Compound  Space group  Case  Method  Remark  Result
pristine (110) face of RuAl  -  ordered monolayer of the sulfonic acid C10H5F17O3S (R-SO3H → RSO3* + ½ H2, R = 1H,1H,2H,2H-perfluorodecyl), 3.19 molecules/nm², 2 per cell  rev-vdW-DF2  this kind of calculation missed its lab check; r2SCAN+rVV10's magnetism here may be an artefact  monolayer height, measured from the uncoated surface's highest atom to the molecules' highest atom with H omitted 14.4 angstrom
4H-SiC  P6<sub>3</sub>mc  Ti–vacancy complex (Ti<sub>Si</sub>–V<sub>Si</sub>), hk configuration on Si sites, total magnetic moment 2 μ_B for q = -2 and 1 μ_B for q = -3  r2SCAN  this method missed its lab check  E(2-/3-) - E<sub>VBM</sub> 2.25 eV; E<sub>CBM</sub> - E(2-/3-) 0.35 eV